Task: estimate the GGA-PBEsol result for Co3Ga2Ge2 (100) (space group Immm, orthorhombic) (9.7 Å thick film).
Answer: vacuum work function 4.8 eV

Task: estimate the HSE result for Sc4AlSeS2 (space group P2/m, monoclinic).
Answer: electronic density of states near the Fermi level (within about 0.4 eV) 0.322 states/eV per atom

Task: estimate the HSE result for a hafnium-for-titanium substitution (HfTi) in TiNi2ZnAl4 (space group C2/m, monoclinic) (substitution level 1/4).
Answer: electronic density of states near the Fermi level (within about 0.4 eV) 0.309 states/eV per atom

Q: What does HSE give for neutral copper on the rhodium site (CuRh) in ScRhCuSi2 (space group I-4m2, tetragonal) (supercell of 25 atoms)?
A: The electronic density of states near the Fermi level (within about 0.4 eV) is 0.395 states/eV per atom.

Task: estimate the EAM (force field) result for FePd5Cu6 (space group Immm) (remark: without LO-TO splitting).
Answer: highest optical phonon frequency at Γ 243 cm⁻¹

Task: estimate the r²SCAN result for Be2Hf (space group P6/mmm, hexagonal).
Answer: volume per atom 13 Å3/atom

Task: estimate the DFT-LDA result for Be2Zn2TeS3 (space group Cm, monoclinic) (remark: doubtful: it includes the strain energy of another functional's geometry).
Answer: enthalpy of mixing ΔH_mix from the R3m end members BeZnTe2 and BeZnS2 97.24 meV/atom

Task: estimate the B1WC result for a lead-for-aluminum substitution (PbAl) in rhombohedral perovskite LaAlO3 (Pb doping level: 25%).
Answer: theoretical largest eigenvalue gap in the neighborhood of the Fermi level 2.013 eV, theoretical occupied-unoccupied gap 0.828 eV, total spin magnetic moment of the cell 0.998 μB and highest spin magnetic moment among all atomic sites 0.294 μB
When undoped LaAlO3 (perovskite, R-3c) is measured, the band gap is 5.6 eV.

Q: What does r²SCAN give for Al2PAs (space group R-3m, rhombohedral)?
A: The volume per atom is 17 Å3/atom.

Q: What does HISS give for Pb substituting for Sn in chalcopyrite ZnSnAs2 (space group I-42d) (1 in 8)?
A: The theoretical largest eigenvalue gap in the neighborhood of the Fermi level is 0.949 eV and the theoretical occupied-unoccupied gap is 0.949 eV.
In experiments on undoped ZnSnAs2 (I-42d), the band gap is 0.7 eV.

Q: What does HSE give for a neutral ruthenium interstitial (Ru_{i}) in RuAgSn4 (space group Fmmm, orthorhombic) (24-atom supercell, referenced to the pure elements) (remark: doubtful: it includes the strain energy of another functional's geometry)?
A: The formation enthalpy is 0.2 eV.

Task: estimate the DFT-LDA result for A15 V3Ge (space group Pm-3n).
Answer: electronic density of states near the Fermi level (within about 0.4 eV) 1.311 states/eV per atom